DFT results

[r2SCAN+rVV10 with independent particles and HSE06's gap] Ca5SnBr6 [C2/m], gap: HSE06, wavelength: 589, thickness: 500: independent-particle electronic dielectric constant = 4.71
[r2SCAN with independent particles and HSE06's gap] CaTa2O6 [Pmc21, No. 26], gap: HSE06, wavelength: 589, thickness: 500: independent-particle electronic dielectric constant = 4.30
[r2SCAN with independent particles and HSE06's gap] K2NaAlH6 [Fm-3m], gap: HSE06, wavelength: 589, thickness: 500: independent-particle electronic dielectric constant = 2.98
[r2SCAN with independent particles and HSE06's gap] Li7Lu3Cu2As6 [P31m], gap: HSE06, wavelength: 1064, thickness: 500: independent-particle electronic dielectric constant = 12.31
[r2SCAN+D4 with independent particles and HSE06's gap] β-BiI [C2/m, No. 12], gap: HSE06, wavelength: 589, thickness: 500: independent-particle electronic dielectric constant = 9.24
[r2SCAN with independent particles and HSE06's gap] Ruddlesden-Popper Ba2PbO4 [I4/mmm], gap: HSE06, wavelength: 589, thickness: 500: independent-particle electronic dielectric constant = 4.35
[r2SCAN+rVV10 with independent particles and HSE06's gap] ScHCl2 [P63/mmc, No. 194], gap: HSE06, wavelength: 589, thickness: 500: independent-particle electronic dielectric constant = 4.43
[r2SCAN+U with independent particles and r2SCAN+U's gap] KFeO2 [Pna21], gap: own, wavelength: 589, thickness: 500: independent-particle electronic dielectric constant = 3.65